First-principles data

Crystal & Case & Theory & Remark & ΔE_des of the etch product [eV] \\
\hline
NiCl2(10-14) slab & reaction Ni(N2H4)2* + 2 Cl* → Ni vacancy + NiCl2(N2H4)2(g) at a top Ni atom (originally bonded to 5 Cl), cell area 1.44 nm² & ωB97M-V//r2SCAN+rVV10 & not checked against measurements; another spin state is close in energy & 4.00 \\
fluorinated β-Ga2O3(010), with 11.6 F per nm² & reaction GaI2* + F* → Ga vacancy + GaFI2(g) at a top Ga atom (originally bonded to 3 F and 2 O), 1.37 nm² cell & rev-vdW-DF2//r2SCAN+rVV10 & not checked against measurements; a state may be metastable; the surface is metastable, as it has a lower form & 3.17 \\
GaF3(01-12) carrying one additional GaF3 formula unit & reaction Ga(hfac)2* + F* → GaF(hfac)2(g) at the added Ga atom (originally bonded to 6 F), cell area 2.01 nm² & HSE06-D3(BJ)//r2SCAN+rVV10 & not checked against measurements & 2.61 \\
CoCl2(10-14) slab & reaction CoI* + Cl* → Co vacancy + CoClI(g) at a top Co atom (originally bonded to 5 Cl), cell area 1.49 nm² & HSE06-D3(BJ)//r2SCAN+rVV10 & not checked against measurements & 3.06 \\